| compound | symmetry | case | functional | remark | result |
|---|---|---|---|---|---|
| Co1 Fe1 Ni1 Pt1 | Pmmm, No. 47 | - | vdW-DF-C09 | doubtful: it includes the strain energy of another functional's geometry | ΔHf -0.11 eV per atom |
| Si3Ge3N8 | Cc | +5.4% shear strain between [001] and [010] | GGA-PBEsol | doubtful | direction-averaged hole mass mh (harmonic mean) 1.490 m₀ |
| C2 Si1 Zr1 | R3m, No. 160 | - | r²SCAN | - | ΔHf -0.10 eV per atom |
| lanthanum silver oxysulfide | P3m1, No. 156 | +0.8% biaxial strain in the (0001) plane | PW91 | - | computed Eg (direct) 0.319 eV |